First-principles data

Formula & Space group & System & Functional & Remark & Electron affinity χ [eV] & experiment \\
\hline
MgZn2Te3 & P3m1 & (11-20) surface, 8.7 Å film & HSE06@PBE & - & 3.0 & - \\
zinc-blende SnC & F-43m & (110) surface, 9.0 Å film, hydrogen-capped & LDA & - & 2.9 & - \\
orthorhombic CdPdO2 & Pmna & (110) facet, 3.5 Å film & PBE & - & 4.8 & - \\
monoclinic Li3Al2GaO6 & C2/m & (010) facet, 4.3 Å film & PBE & - & 2.9 & - \\
1T-SnSSe & - & atomically thin sheet, 1 layer & PBEsol & doubtful & 5.4 & - \\
AlN & - & thin (11-20)-oriented layer, about 8 Å thick & vdW-DF-cx & - & 3.0 & - \\
monoclinic WMo2S2Se4 & Cm & atomically thin sheet, 2 layers & optB88-vdW & doubtful & 4.1 & - \\
trigonal CsRbSnF6 & P3m1 & (11-20) facet, 6.2 Å film & revPBE & - & 2.2 & - \\
B1 CdS & - & (110) facet, 13.3 Å film & r2SCAN & - & 4.9 & CdS (wurtzite, P63mc): electron affinity = 4.73 eV \\
SnSiS2Se2 & - & atomically thin sheet & HSE06@PBE & doubtful & 5.7 & - \\
trigonal ordered In0.5Ga0.5Se & P3m1 & atomically thin sheet, 2 layers & HSE06@PBE & - & 4.3 & - \\
NaNCO & R3m & (11-20) surface, 5.2 Å film & r2SCAN & - & 1.2 & - \\
theta-Al2O3 & - & (100) facet, 11.6 Å film & HSEsol & - & 2.3 & Al2O3 (phase not stated): electron affinity = 1.35 eV \\
alpha-quartz SiO2 & P3221 & (0001) facet, 9.1 Å film & PBE & - & 4.6 & SiO2 (phase not stated): electron affinity = 0.9 eV \\
rhombohedral Sb2SeTe2 & R3m & atomically thin sheet, 1 layer & PBE+D3(BJ) & doubtful & 4.0 & - \\
orthorhombic SrCl2 & Pnnm & (100) facet, 13.2 Å film & r2SCAN+D3(BJ)-ATM & - & 2.0 & - \\
monoclinic ordered Sn0.5Ge0.5S2 & P2/m & atomically thin sheet, 2 layers & PBE0@PBE & - & 5.1 & - \\
trigonal YScAlN3 & P3m1 & (11-20) facet, 9.5 Å film & PBE & - & 2.2 & - \\
HfZrS4 & C2/m & sheet, 2 layers & rev-vdW-DF2 & - & 5.5 & - \\
tetragonal LiAlO2 & P41212 & (001) facet, 9.4 Å film & HSE06@PBE & - & 2.1 & - \\
monoclinic SnGe2SeTe2 & Cm & (010) facet, 6.3 Å film & PW91 & - & 4.0 & - \\
orthorhombic Sb2Se3 & Pnma & atomically thin sheet, 3 layers & PBE+D3(BJ) & - & 4.2 & Sb2Se3 (Pnma): electron affinity = 4.15 eV \\
B1 CaS & - & (001) facet, 8.5 Å film & PBEsol & - & 2.5 & - \\
monoclinic ordered In0.75Ga0.25Se & Cm & atomically thin sheet, 2 layers & r2SCAN+D3(BJ) & doubtful & 4.3 & - \\
Sn3MgO4 & - & atomically thin sheet & PBEsol & doubtful & 2.2 & - \\
tetragonal ordered Si0.5Ge0.5C & P-4m2 & (100) facet, 4.7 Å film, hydrogen-capped & SCAN & - & 2.0 & - \\
Ge2Sc2Se5 & P-3m1 & sheet, 2 layers & r2SCAN+rVV10 & - & 4.9 & - \\
BiSbSeTe2 & R3m & sheet, 2 layers & PBE+D3 & doubtful & 4.5 & - \\
rhombohedral Na2HCl & R-3m & (11-20) facet, 5.6 Å film & PBEsol & - & 1.5 & - \\
rhombohedral Sb2S3 & R-3m & atomically thin sheet, 1 layer & PBE+D3(BJ) & - & 5.1 & - \\
In2AsSb & P3m1 & (11-20) surface, 8.9 Å film & PBEsol & - & 3.9 & - \\
orthorhombic GeHfO4 & Cmmm & (100) facet, 9.8 Å film & PBE & - & 7.0 & - \\